Within r²SCAN, CaSrBa2 in No. 216 is found to have a magnetic moment of 0.00 μ_B/atom.
Within r2SCAN+U, Ca2La8Cr5Ti5O30 in P-1 is found to have a magnetic moment of 0.00 μ_B/atom.